DFT results

In4PAs3 (space group No. 31), neutral arsenic-site vacancy (site 2 of 3), vs. pure elements, 32 atoms/cell by DFT-LDA (remark: doubtful: it includes the strain energy of another functional's geometry) -> energy of formation 2.4 eV
FrTl3I4 (space group Cmmm), neutral Tl-on-I antisite (next to 1 Fr and 5 Tl), 32-atom cell, from the pure elements by GGA-PBEsol -> energy of formation 3.6 eV
GeNO2 (space group No. 6), neutral nitrogen-site vacancy (site 1 of 2), vs. pure elements, 32 atoms/cell by r2SCAN+rVV10 -> energy of formation 4.8 eV
La2Ni3Ga2 (space group P21/m), neutral La vacancy (12-fold site), 28-atom cell, from the pure elements by GGA-PBEsol -> energy of formation 2.9 eV
Ga2MnS2Se2 (space group No. 1), neutral sulfur interstitial, vs. pure elements, 35 atoms/cell by r²SCAN -> energy of formation 1.6 eV
GaBa2Si3 (space group No. 69), neutral gallium-site vacancy, vs. pure elements, 24 atoms/cell by r²SCAN -> energy of formation 0.8 eV
ZrSHBr, neutral bromine-site vacancy in a sheet, vs. pure elements, 48 atoms/cell by PET-OMat-S (machine-learned potential) -> energy of formation 2.7 eV
Ga4PtRu3 (space group No. 166), neutral gallium-site vacancy (8-fold site), vs. pure elements, 32 atoms/cell by r2SCAN+SOC (remark: doubtful: it includes the strain energy of another functional's geometry) -> energy of formation 2.5 eV